Crystal	Symmetry	System	Theory	Remark	Result	observed
CrRu2	P6_3/mmc, hexagonal	(10-10) surface plane, d_slab = 14.2 Å	GGA-PBEsol	-	magnetic moment 0.14 μB/atom	-
Sr6Ca11LuAs12	P31m, trigonal	-	HSE	-	calculated largest gap near E_F 2.183 eV; calculated energy gap between occupied and unoccupied states 0.000 eV	-
Sr6AgIn	C2/m, monoclinic	neutral Ag monovacancy (V_{Ag}), 32-atom supercell, elemental reference states	r²SCAN	-	E_f 0.56 eV	-
MgCd4S5	I-4m2, tetragonal	-	optB88-vdW	-	calculated largest gap near E_F 1.388 eV; calculated energy gap between occupied and unoccupied states 1.388 eV	-
OsOCl2	Immm, orthorhombic	O-site F (F_{O}), 1 out of 9	r²SCAN	doubtful	average DOS within approximately ±0.4 eV of the Fermi level 0.252 states/eV per atom	-
La2PtPd2	Immm	(100) surface, 12.4 Å film	vdW-DF3-opt2	doubtful	average DOS within approximately ±0.2 eV of the Fermi level 0.566 states/eV per atom	-
WTi2C2Si	P6_3/mmc, hexagonal	Si-site Sn (Sn_{Si}), 1 out of 8	OFR2	doubtful: it includes the strain energy of another functional's geometry	energy of substitution 0.49 eV	-
Sn3Se4	C2/m, monoclinic	(110) surface plane, d_slab = 3.8 Å	HSE	doubtful: it includes the strain energy of another functional's geometry	surface energy per unit area 0.26 J/m²	-
Nb2S	C2/m	-	SG4	doubtful: it includes the strain energy of another functional's geometry	ΔE_f -0.74 eV per atom	-
SrZrTeO6	P312	neutral O vacancy, 27-atom cell, from the pure elements	rSCAN	doubtful: it includes the strain energy of another functional's geometry	E_f 3.47 eV	-
ramsdellite TiO2	Pnma, orthorhombic	Ti-site Rh (Rh_{Ti}), 1 out of 8	DD-RSH-CAM	doubtful	calculated largest gap near E_F 3.203 eV	undoped TiO2 (phase not stated): band gap 3.03 eV (300 K)
Mg3Y3PtPd2	P-62m, hexagonal	-	GGA-PBEsol	-	elastic constant C33 100.1 GPa; elastic constant C44 30.71 GPa; VRH Poisson's ratio 0.366; polycrystalline longitudinal sound velocity 4.160 km s⁻¹; S-wave velocity of the polycrystalline material 1.910 km s⁻¹; Debye temperature (elastic) 232.3 K	-
Ti7Sn4	R-3m	(10-11) surface, 14.3 Å film	r²SCAN-L	doubtful: it includes the strain energy of another functional's geometry	surface energy per unit area 1.58 J/m²	-
Sr4PdZn3	Pmm2, orthorhombic	Zn-site Au (Au_{Zn}) (site 3 of 3), 1 out of 12	HSE	doubtful: it includes the strain energy of another functional's geometry	energy of substitution -1.16 eV	-
Cu5In	P-62m	(10-10) surface, 15.9 Å film	HSE	-	calculated band-gap energy 0.00 eV	-
Sr3Mg2In9	C2/m, monoclinic	-	HSE03	-	average DOS within approximately ±0.4 eV of the Fermi level 0.358 states/eV per atom	-